Calculated properties

crystal, symmetry, case, functional, remark, result
low-cristobalite SiO2(101) (single-silanol coverage: 4.9 nm⁻²), -, "band of the C-C stretch of CH3 bonded to C (mixed with the symmetric N-C stretch of CH2 bonded to C and N; rock of CH3 bonded to C; the higher in wavenumber of 2 such; 5 modes per cell) at the reacting site after the step O-H* + Hf(NEt2)4 → O-Hf(NEt2)3* + HNEt2, 1.6 nm² per periodic cell", r²SCAN+rVV10, such values missed their lab check in r2SCAN+rVV10; the product may have lower forms, intensity-weighted band centre (harmonic) 1042 1/cm; harmonic wavenumber with deuterium substituted for hydrogen 862 1/cm
amorphous GaZnO_x (Ga/Zn = 1/2), -, "O atom (bonded to 4 Zn at 1.89 to 2.10 Å), non-defective cell, melt-quench realization 6", LAK on r²SCAN geometries, such values missed their lab check; a learned potential made the glass, nuclear quadrupole coupling constant C_Q of ¹⁷O 2.78 MHz
"beryllium and hafnium co-doped GaN, rocksalt phase, at 16.7% and 16.7% of the cation sites, respectively", -, "no applied stress, one SQS realization with cell contents Ga32Be8Hf8N48", r²SCAN+rVV10, -, effective coordination number of nitrogen 4.4; average bond length of N 2.014 Å
an O vacancy near the interface of SiO2 on Si(001) (model 3), -, "0.4 Å into the amorphous SiO2 from interface 1, at a site bonded to 2 Si", hybrid DFT (HSE06), one site in one model; this method missed its lab check, "Fermi contact coupling of 29Si at the atom carrying the most spin, charge state +1 -407.3 MHz"
4H-silicon carbide, No. 186, "C-Ga pair (C_i–Ga_Si), 4H polytype, charge 0, spin 1/2, on the quasi-cubic site of Si, about Cs symmetry, nucleus: Si with 4 C at 1.86 to 1.90 Å, 3.27 Å from the atom with the most spin, mean of 2 alike", PBEsol on HSE06 geometries, -, Voronoi spin population of the atom 0.008 electrons
gaseous CF2, -, name: difluorocarbene, binary-encounter-Bethe (BEB) theory on G0W0 levels//ωB97X-D3(BJ), not checked against measurements, total electron impact ionisation cross-section at 200 eV 3.59 Å²; total electron impact ionisation cross-section at 500 eV 2.38 Å²; total electron impact ionisation cross-section at 1000 eV 1.52 Å²
h-boron nitride, No. 194, "C-B pair (CN–BN), at the measured lattice, charge +1, atom: B with 3 B at 1.55 to 1.90 Å and 1 C at 1.68 Å, part of the defect", HSE06 ΔSCF on r²SCAN geometries, "such values missed their lab check, which had only other elements", B 1s XPS chemical shift relative to the defect-free host -0.11 eV
"S-covered Ag(111) at a coverage of 3.5 S atoms/nm², starting from the clean surface", -, "reaction S(g) → S(surface), 0.86 nm² slab cell", r²SCAN+rVV10, this method missed its lab check, average ΔE of reaction over the coverage range from zero to the present coverage -3.85 eV
wurtzite gallium(III) nitride, No. 186, "Ga-site Hg (HgGa), charge +1, spin 1, about Cs symmetry, nucleus: Ga with 4 N at 1.93 to 1.95 Å, 3.91 Å from the atom with the most spin, mean of 2 alike", r²SCAN on HSE06 geometries, -, ⁶⁹Ga nuclear quadrupole coupling eQV_zz/h -7.28 MHz; Voronoi spin population of the atom 0.002 electrons
wurtzite aluminum nitride, -, "Sc-Ca pair (ScAl–CaAl), charge 0, spin 1/2, about C1 symmetry, nucleus: Al with 4 N at 1.86 to 1.90 Å, 1.9 Å from the atom with the most spin", PBEsol on HSE06 geometries, the isotropic part lacks core polarization, a_iso(²⁷Al) -19.2 MHz; b(²⁷Al) = (A∥ − A_iso)/2 0.43 MHz
"zinc-blende ZnS(110), with one H2S for each top Zn, a third of them split into SH and H", -, "C atom (in C5H16NSi, which has no bond to the surface; bonded to 3 H and Si; one of 3 alike) of reacted SiMe3(NMe2) (turned into C5H16NSi (with H from the slab, with no bond to the surface)), coverage 0.82 per nm²", HSE06 ΔSCF on r²SCAN+rVV10 geometries, "its lab check passed, but had no case like this; the surface is metastable, as it has a lower form; other products may be lower", BE(C 1s) relative to E_vac of the surface prior to adsorption (single-line experimental calibration) 290.54 eV
amorphous oxide with a metal composition of In:Ga:Zn = 3:1:1, -, "Ga atom (bonded to 4 O; 3.98 Å from the defect) at interstitial H (charge -1; as H on metal; nearest metals Zn at 1.6 Å, In at 1.9 Å, In at 3.0 Å, In at 3.4 Å and In at 3.5 Å)", DFT (r2SCAN), such values missed their lab check; a learned potential made the glass; usually not the lowest form at this charge, quadrupole interaction constant C_Q of the ⁷¹Ga nucleus 10.0 MHz; EFG tensor asymmetry 0.49
m-zirconium dioxide, -, "Nb-C pair (NbZr–CO), charge 0, spin 1/2, on the O site with 4 Zr at a mean 2.21 Å, about C1 symmetry, nucleus: O with 3 Zr at 2.14 to 2.27 Å and 1 Nb at 2.33 Å, 2.63 Å from the atom with the most spin", r²SCAN on HSE06 geometries, this charge is never the stable one; in a test radical the isotropic part was over 25% off the all-electron value, isotropic ¹⁷O HFCC -17.3 MHz; ¹⁷O anisotropic hfi parameter (A∥ − a)/2 -5.08 MHz
α-aluminum oxide, No. 167, "Al-site Sc (ScAl), q = -1, S = 1/2, no electron-phonon scattering, defect density 1e20 cm⁻³, orientational average", PBEsol (partly with r²SCAN force constants) + T-matrix and Boltzmann transport, the same calculation in r2SCAN missed its lab check on dopants that give free carriers; the defect's scattering is probably a little low; leaves out scattering by the defect's spin or reorientation; sensitive to a small gap between the defect's levels, phonon thermal conductivity kph at 300 K for a Casimir length of 20 nm 11.1 W/m·K; phonon thermal conductivity kph at 300 K for a Casimir length of 100 nm 17.9 W/m·K; phonon thermal conductivity kph at 300 K for a Casimir length of 1000 nm 26.3 W/m·K
a shorted capacitor of wurtzite Al0.67Sc0.33N (0001) between Mo(110) electrodes, -, "8 cation planes thick, ordered alloy with zigzag chains of the rarer cation, bcc Mo strained to fit the film, single domain, with Si in place of all the outermost cations at its top interface, at the top electrode", PBEsol with a finer k-mesh on r²SCAN+rVV10 geometries, the same calculation in r2SCAN+rVV10 missed its lab check; an interface reacted; includes any change in the interface's bonding, change in electron barrier height on polarisation reversal (pointing away from the electrode minus towards it) -1.17 eV
Ru (ruthenium metal), No. 194, "substitutional-interstitial W-O pair (W on the Ru site), supercell of 96 sites, pair distance 2.81 Å, 3 shared host neighbours, O with 4 neighbouring Ru", PBEsol on rescaled r²SCAN geometries, "not checked against measurements; the interaction reaches far, so further shells and periodic images may matter", binding energy (positive for attraction) -0.070 eV